Computed values

PBEsol ΔSCF on r²SCAN+rVV10 geometries predicts that a Sn atom (in C6H18N3Sn; bonded to 3 N, and to 3 Cu of the surface) of reacted Sn(NMe2)4 (split into C6H18N3Sn (on Cu) and C2H6N (on Cu)) on clean Cu(111) (θ = 0.67 nm⁻²) (remark: its lab check passed, but had no case like this; its calibration, in a metal, may not carry over; other products may be lower) has a Sn 3d5/2 core-level binding energy (CLBE, Fermi-level reference, aligned to one measured peak) of 485.32 eV.
PBEsol ΔSCF on r²SCAN+rVV10 geometries predicts that a Sn atom (in C5H15N2Sn; bonded to 2 N and C, and to 2 O of the surface) of the adsorbed product of the step O-H* + SnMe(NMe2)3 → O-SnMe(NMe2)2* + HNMe2 on hydroxylated (0001) surface of wurtzite ZnO with 5.6 bridging OH groups per nm² (θ = 0.92 nm⁻²) (remark: its lab check passed, but had no case like this; the slab has an unscreened polarization field; the slab's own field lowers the top's lines by roughly 0.2 eV against the substrate's; its calibration, in a metal, may not carry over; the product may have lower forms) has a Sn 3d5/2 binding energy (referenced to the vacuum level of the adsorbate-free surface, calibrated to one measured line) of 488.99 eV.
r²SCAN ΔSCF on r²SCAN+rVV10 geometries gives a Sn atom (bonded to 4 W of the surface) of reacted SnCl4 (split into Sn (on W) and 4 × Cl (on W)) on bare W(110) (coverage 0.88 per nm²) (remark: its lab check passed, but had no case like this; its calibration, in a metal, may not carry over; other products may be lower) a Sn 3d5/2 core-level binding energy (CLBE, Fermi-level reference, aligned to one measured peak) of 484.04 eV.
PBEsol ΔSCF on r²SCAN+rVV10 geometries gives a Sn atom (bonded to 4 Cl, and to O of the surface) of intact adsorbed SnCl4 on Si(100)-(2×1), with one OH and one H on each dimer, and every OH on the same side of the row (coverage 0.85 per nm²) (remark: its lab check passed, but had no case like this; the surface is metastable, as it has a lower form; its calibration, in a metal, may not carry over; at best metastable, as a reacted form is lower; less sure, as electrons probably drifted into a level that the hole pulls down) a Sn 3d5/2 binding energy (referenced to the vacuum level of the adsorbate-free surface, calibrated to one measured line) of 491.60 eV.